DFT results

With PET-MAD-S 1.6 (machine-learned potential), we obtain for WHfS2Se2 (space group P3m1) (remark: doubtful: it includes the strain energy of another functional's geometry) a formation energy of -1.0 eV/atom. Calculations on trigonal ZrSi3O8 (space group P3m1) with revTPSS (remark: doubtful: it includes the strain energy of another functional's geometry) yield a formation energy of -2.9 eV/atom. With DFT (r2SCAN), we obtain for 51R-SiC a formation energy of -0.4 eV/atom. In experiments on SiC (phase not stated), the formation enthalpy is -65.3 kJ/mol, or -0.338 eV/atom (298 K). Calculations on monoclinic TaNbSb2 (space group C2) with PET-OMat-S+D3(BJ) (machine-learned potential) yield a formation energy of -0.1 eV/atom. Calculations on triclinic InGaAl2N4 (space group P1) with PET-OMAD-S (machine-learned potential) yield a formation energy of -0.9 eV/atom. With DFT (r2SCAN), we obtain for tetragonal Cr3MoO12 (space group P4mm) a formation energy of -1.6 eV/atom. Calculations on GaAlO3 (space group R3m) with rSCAN yield a formation energy of -2.6 eV/atom. With DFT (LDA), we obtain for trigonal Zn6SeS2Te3 (space group P31m) a formation energy of -0.4 eV/atom.